Calculated properties

At the r2SCAN + T-matrix and Boltzmann transport level, Fe on Zn's site in ZnInGaO4 (R3m) (ordered model, charge +1, 5 unpaired electrons, no free-carrier scattering, 1e20 defects/cm³) (remark: this method missed its lab check on dopants that give free carriers; the defect's scattering is probably a little low; leaves out scattering by the defect's spin or reorientation; the real, disordered material conducts heat much less well) shows an average phonon-defect scattering rate at 0.5 THz due to force-constant changes only of 0.0023 ns⁻¹, an average phonon-defect scattering rate at 1 THz due to force-constant changes only of 0.047 ns⁻¹, an average phonon-defect scattering rate at 1.5 THz due to force-constant changes only of 0.39 ns⁻¹ and an average phonon-defect scattering rate at 2 THz due to force-constant changes only of 1.3 ns⁻¹. According to HSE06 (partly with r2SCAN force constants) + T-matrix and Boltzmann transport, a substitutional nickel impurity (Ni_C) in C (Fd-3m) (charge +2, defect conc. 1E20 cm-3, w/o free-carrier scattering) (remark: the same calculation in r2SCAN missed its lab check on dopants that give free carriers; from a small supercell, whose images affect the defect strongly) has an average phonon-defect scattering rate at 4 THz due to force-constant changes only of 0.30 ns⁻¹, an average phonon-defect scattering rate at 6 THz due to force-constant changes only of 1.8 ns⁻¹, an average phonon-defect scattering rate at 8 THz due to force-constant changes only of 7.6 ns⁻¹, an average phonon-defect scattering rate at 12 THz due to force-constant changes only of 290 ns⁻¹, an average phonon-defect scattering rate at 16 THz due to force-constant changes only of 110 ns⁻¹ and an average phonon-defect scattering rate at 24 THz due to force-constant changes only of 100 ns⁻¹. At the r2SCAN + T-matrix and Boltzmann transport level, a sodium substitutional on carbon (Na_C) in 4H-SiC (P63mc) (4H, h-site C, charge +2, 1 unpaired electron, Na relaxed away from the site like an interstitial beside a vacancy, defect density 1e20 cm⁻³, without scattering by free carriers) (remark: this method missed its lab check on dopants that give free carriers; the defect's scattering is probably a little low; leaves out scattering by the defect's spin or reorientation) shows an average phonon-defect scattering rate at 2 THz due to force-constant changes only of 1.5 ns⁻¹, an average phonon-defect scattering rate at 3 THz due to force-constant changes only of 38 ns⁻¹, an average phonon-defect scattering rate at 4 THz due to force-constant changes only of 150 ns⁻¹, an average phonon-defect scattering rate at 6 THz due to force-constant changes only of 130 ns⁻¹, an average phonon-defect scattering rate at 8 THz due to force-constant changes only of 130 ns⁻¹ and an average phonon-defect scattering rate at 12 THz due to force-constant changes only of 140 ns⁻¹.